Vanadium incorporated on the Al sublattice in alpha-aluminum(III) oxide (charge -1, spin 3/2, about C3 symmetry, nucleus: O with 3 Al at 1.81 to 1.96 Å and 1 V at 2.08 Å, 2.08 Å from the atom with the most spin, mean of 3 alike) was studied in HSE06, where its ¹⁷O A-tensor eigenvalue of smallest magnitude equals -0.15 MHz, its intermediate-magnitude principal value of the ¹⁷O hyperfine tensor equals 0.74 MHz, its ¹⁷O HFC principal value A$_{ii}$ (greatest in magnitude) equals 2.12 MHz and its A$_{iso}$^core(¹⁷O) equals 0.24 MHz. Vacancy-assisted Si migration in Al1 Os1 [Pm$\bar{3}$m] (Al sublattice, paired with V_Al, rich limits at the elemental references or the onset of spontaneous vacancy formation, other compounds not considered) was studied in optB86b-vdW on r²SCAN geometries (remark: the same calculation in r2SCAN missed its lab check; an upper bound; diffusion in real samples may be far faster), where its activation energy of diffusion with equilibrium vacancies, Os-rich equals 5.69 eV and its activation energy of diffusion with equilibrium vacancies, Al-rich equals 6.43 eV. the product complex of the gas-phase ligand exchange PtH(CH3)(cod) + AlH3 → PtH2(cod) + AlH2(CH3) (singlet; cod: 1,5-cyclooctadiene) was studied in ωB97X-D3(BJ), where its entropy relative to the separated reactants at 298 K and 1 bar equals -159.6 J/(mol K), its platinum–aluminum interatomic distance for the additional bond joining the reactants equals 2.49 Å, its MBO(Pt–Al) for the additional bond between reactants 1 and 2 equals 0.47, its platinum–hydrogen interatomic distance for the additional bond joining the reactants equals 1.75 Å, its MBO(Pt–H) for the additional bond between reactants 1 and 2 equals 0.50 and its Hirshfeld charge of the first reactant fragment equals 0.06 e. An O vacancy adjacent to the H interstitial in alpha-quartz germanium(IV) oxide (charge -1, atom: O with 2 Ge at 1.73 to 1.83 Å, 2.8 Å from the defect) was studied in PBEsol ΔSCF on r²SCAN geometries (remark: such values missed their lab check), where its change in oxygen 1s binding energy from its perfect-crystal value equals -1.31 eV. Within r2SCAN, bulk GaSb (F-43m) in which 1.56% of the gallium sites are occupied by magnesium (impurity density 2.7×10²⁰ cm⁻³) (neutral dopant repeated periodically, cell clamped at the dopant-free r2SCAN+rVV10 lattice, SO coupling ignored) (remark: not checked against measurements) is found to have a conduction valley offset ΔE$_L$ from the band edge (undoped host) of 0.194 eV, a dopant-induced change in the L-valley offset from the conduction band edge of -0.009 eV, a Δ-valley energy at 0.81 Γ–X relative to the CBM (undoped) of 0.558 eV and a (E$_Δ$ − E$_c$)_doped − (E$_Δ$ − E$_c$)_undoped for the conduction valley at k = 0.81 ΓX of -0.013 eV. the gas-phase ligand exchange BCl2CH2CH3 + Zn(C2H5)2 → BCl(CH2CH3)2 + Zn(C2H5)Cl was studied in ωB97X-D3(BJ), where its reaction entropy change ΔS at 298 K and a pressure of 1 bar equals -10.6 J/(mol K) and its zero-point energy correction to the reaction enthalpy equals 3.4 kJ/mol. Within r2SCAN, an O atom (bonded to 2 Ga and 1 Zn; to 2 Ga without the defect; 3.27 Å from the defect) at interstitial H (charge +1; as a hydroxyl; nearest metals Ga at 2.3 Å, Ga at 2.4 Å, Ga at 2.6 Å, Ga at 3.3 Å and Ga at 3.3 Å) in amorphous GaZnO_x (Ga/Zn = 2/1) (remark: such values missed their lab check; a learned potential made the glass) is found to have a ¹⁷O quadrupolar coupling constant C_Q of -6.34 MHz and a quadrupolar asymmetry parameter η$_Q$ of 0.69. Within LAK on r²SCAN geometries, V-substituted InGaZnO$_4$ (R3m, 11.1% of the Ga sublattice, 1.4×10²¹ cm⁻³) (crystal with separate Ga and Zn layers, neutral dopants in a periodic supercell, undoped r2SCAN lattice parameters, C$_s$ site symmetry, without SOC) (remark: not checked against measurements; another form is close in energy, and other methods may prefer it) is found to have a percentage contribution of vanadium to the conduction band minimum (CBM) of 0.8 % and an exchange splitting of the conduction band minimum (minority minus majority spin) of 0.014 eV. The recoil ejection of Zn from the surface of rearranged form of amorphous InGaZnO4 with OH, then modified (OH replaced by Br: 3.4 per nm²) (kick along the outward normal to the Zn atom, which has 3 Zn-O and 1 Zn-Br bonds to the surface and lies 1.80 Å below the highest atom, 1.16 nm² cell at 0 K, one trajectory after a recoil of 13.34 eV) was studied in r²SCAN molecular dynamics (remark: a learned potential made the glass), where its normal translational energy E$_n$ of Zn at time 73.02 fs equals 3.77 eV, its normal translational energy E$_n$ of Zn at time 89.52 fs equals 2.63 eV, its normal translational energy E$_n$ of Zn at time 109.02 fs equals 1.65 eV, its normal translational energy E$_n$ of Zn at time 136.02 fs equals 0.77 eV, its normal translational energy E$_n$ of Zn at time 175.02 fs equals 0.39 eV and its normal translational energy E$_n$ of Zn at time 235.02 fs equals 0.16 eV. A vacancy of N next to interstitial H in β-Si3N4 [P63/m] (on the N site with 3 Si neighbours at a mean 1.74 Å, net spin 1 μB at charge -1 and 0 μB at charge -2, in a metastable form at charge -1) was studied in HSE06 (remark: one charge is never the lowest (negative U); such values missed their lab check), where its full width at half maximum of the emission band at 0 K for electron capture at charge -1 equals 0.61 eV and its luminescence band width at 0 K for capture of a hole by the defect with charge -2 equals 0.59 eV. Within transition-state theory on r²SCAN+rVV10, the reaction CH3* + H* → CH4(g) (recombinative desorption) at two bonded surface atoms (Ga-CH3 and N-H) on Al$_{0.5}$Ga$_{0.5}$N (10$\bar{1}$0) surface, otherwise clean (1.27 nm² surface cell) (remark: this method missed its lab check on barriers; one random arrangement of the alloy) is found to have a log10 of the rate coefficient for crossing the barrier, in s⁻¹, at 700 °C of 1.5, a log10 of the rate coefficient for crossing the barrier, in s⁻¹, at 900 °C of 3.5 and a log10 of the rate coefficient for crossing the barrier, in s⁻¹, at 1100 °C of 4.9. B on Al's site next to Li on Al's site in wurtzite AlN [P63mc] (charge -1, spin 1/2, about C1 symmetry, nucleus: Al with 4 N at 1.88 to 1.93 Å, 4.31 Å from the atom with the most spin) was studied in HSE06, where its ²⁷Al C$_Q$ equals 2.89 MHz, its electric field gradient asymmetry parameter equals 0.57, its net unpaired spin inside the atomic Voronoi polyhedron equals 0.010 electrons, its s-orbital spin population in the atom's PAW sphere equals 0.001 electrons, its atomic p spin population ρ$_p$ (PAW sphere) equals 0.005 electrons and its atomic d spin population ρ$_d$ (PAW sphere) equals 0.002 electrons. A1 (fcc) Ir as an ideal crystal (tensile test along the (112) normal at 0 K with fixed in-plane lattice parameters and no shear, slip prevented by using the smallest cell, tension taken as positive) was studied in RPBE, where its axial stress at an applied strain of 18% equals 44.4 GPa, its axial stress at an applied strain of 18.75% equals 44.3 GPa, its axial stress at an applied strain of 19.5% equals 44.1 GPa, its axial stress at an applied strain of 21% equals 43.6 GPa, its axial stress at an applied strain of 24% equals 42.1 GPa and its axial stress at an applied strain of 27% equals 40.3 GPa. Within r2SCAN, a Zn atom (bonded to 4 O; to 5 O without the defect; 3.70 Å from the defect) at an O vacancy holding one H (charge -1; as H on metal; the missing O was bonded to 3 In and 2 Zn; nearest metals In at 1.8 Å, Zn at 2.1 Å, In at 2.3 Å, In at 2.8 Å and Zn at 2.9 Å) in amorphous InZnO_x (In/Zn = 1/2) (remark: such values missed their lab check; a learned potential made the glass; it may ionize in a larger cell; metals trap two of the electrons, and in HSE06 such forms are almost never as stable as charge +1) is found to have a QCC C_Q for Zn-67 of -19.6 MHz and a quadrupolar asymmetry parameter η$_Q$ of 0.71. A surface Ga atom (bonded to 3 N, and to C of the adsorbate; 0.1 Å above the adsorbate-free surface's top heavy atom) beside intact adsorbed CO on clean (10$\bar{1}$0) surface of GaN (areal coverage of 1.01 per square nanometer) was studied in r²SCAN on r²SCAN+rVV10 geometries, where its net Bader charge of the gallium atom in the ground state equals 1.29 e and its Bader charge of Ga with the core hole (hole charge included) equals 1.52 e. Within ωB97M-V/C-PCM//B3LYP-D4, the aqueous SiH$_2$F-SiH$_3$ + H2O reaction assisted by H$_3$PO$_4$ (Si–Si cleavage in a cluster model of silicon) (3 additional explicit water molecules, 1 M etchant, associative mechanism) (remark: this method missed its lab check; the change with temperature is unreliable; the vibrations don't confirm a saddle) is found to have a log10(k$_{Eyring}$/s⁻¹) per bond at 80 °C with 1 mol/L etchant of -5.2 and a log10(k$_{Eyring}$/s⁻¹) per bond at 160 °C with 1 mol/L etchant of -3.5. The recoil ejection of Cl from the surface of clean Mo(110) + 7.2 Cl/nm² (outermost Cl atom with 3 Cl-Mo bonds to the surface, 4.51 eV recoil along the outward surface normal, 0.84 nm² cell, 0 K, single trajectory) was studied in r²SCAN molecular dynamics (remark: the fragment may still share charge with the slab where its flight was stopped), where its local moment μ_Cl (within atomic spheres, t = 10.47 fs) equals 0.00 Bohr magnetons, its local moment μ_Cl (within atomic spheres, t = 22.95 fs) equals 0.00 Bohr magnetons, its local moment μ_Cl (within atomic spheres, t = 37.62 fs) equals 0.00 Bohr magnetons, its local moment μ_Cl (within atomic spheres, t = 51.96 fs) equals 0.00 Bohr magnetons, its local moment μ_Cl (within atomic spheres, t = 71.99 fs) equals 0.00 Bohr magnetons and its local moment μ_Cl (within atomic spheres, t = 94.9 fs) equals 0.00 Bohr magnetons. Within HSE06-D3(BJ) on r²SCAN+rVV10 geometries, a bilayer of GaSe-type Ga2SSe (Se-Ga-Ga-S from the bottom) on GaSe in AbbA CbbC stacking (sites lettered from the bottom, anions in capitals, strained to a common lattice) (remark: not checked against measurements; sensitive to the layer spacing, which this method didn't relax) is found to have an energy difference from the AbbA BaaB stacking of -1.66 meV per unit cell. Within r²SCAN on HSE06 geometries, Ca incorporated on the Hf sublattice adjacent to W incorporated on the Hf sublattice in monoclinic hafnium(IV) oxide [P2$_1$/c] (charge -2, spin 1, about C1 symmetry, nucleus: Hf with 7 O at 2.06 to 2.25 Å, 3.41 Å from the atom with the most spin) is found to have a net unpaired spin inside the atomic Voronoi polyhedron of 0.006 electrons. Within r²SCAN ΔSCF, a Ga atom (neighbours O at 1.81, 1.89 and 1.89 Å; H at 1.59 Å; nearest metal Ga at 3.12 Å; 1.59 Å from the defect) at an O vacancy holding one H (charge +1; as H on metal; the missing O was bonded to 3 Ga; nearest metals Ga at 1.8 Å, Ga at 1.9 Å, Ga at 2.2 Å, Ga at 3.6 Å and Ga at 3.8 Å) in amorphous InGaO_x (In/Ga = 1/5) (remark: not checked against measurements; a learned potential made the glass; without the cell's charged background, about 0.2 eV higher per unit of positive charge) is found to have a Ga 2p core-level binding energy shift relative to the Ga average in the defect-free film of 0.22 eV. An O atom (bonded to 4 Zn; 3.31 Å from the defect) at interstitial H (charge -1; as H on metal; nearest metals In at 1.8 Å, Zn at 1.8 Å, Zn at 2.8 Å, Zn at 2.9 Å and Zn at 3.0 Å) in amorphous InZnO_x (In/Zn = 1/5) was studied in r2SCAN (remark: not checked against measurements; a learned potential made the glass; usually not the lowest form at this charge; without the cell's charged background, about 0.2 eV higher per unit of positive charge; with the core hole its sign may differ), where its initial-state contribution to the O 1s binding energy shift from the average over O atoms in the defect-free film equals 0.02 eV and its O 1s binding energy shift in the initial-state approximation, relative to the same atom without the defect equals -0.01 eV. Within r²SCAN+rVV10, I-adsorbed Si(111) (θ = 11.7 I/nm², clean starting surface: 2×2 with adatoms and rest atoms) (1.53 nm² surface cell) (remark: a rebuilt layer, which a real surface needn't reach; this method missed its lab check on level shifts) is found to have a ΔV$_{vac}$ relative to the unmodified surface, referenced to the bulk-like potential in the slab interior of 0.91 eV. Within DD-PBE0 on r²SCAN geometries, an extra Ag atom in amorphous La2Si2O7 (Fermi level at mid-gap) (remark: not checked against measurements; a learned potential made the glass) is found to have a charge state with the lowest formation energy of 1 e. Within r²SCAN+rVV10, the reaction Si-H + HBr → Si-Br + H2 of one molecule with one Si-H bond in amorphous silicon nitride with excess silicon and 13 at.% incorporated H (SiN:H, simulated as Si$_{52}$N$_{56}$H$_{16}$) (at one 1.49 Å bond picked as typical, with the attacked Si bonded to 2 H and 2 N, and the leaving H to 1 Si, at the transition state) (remark: the glass is a bond-switching model) is found to have a q$_{Bader}$(attacked Si) of 2.91 e, a Bader effective charge of the departing H atom of -0.40 e, a net atomic charge of the molecule's Br from Bader analysis of -0.54 e and an AIM charge on the hydrogen atom being transferred of 0.21 e.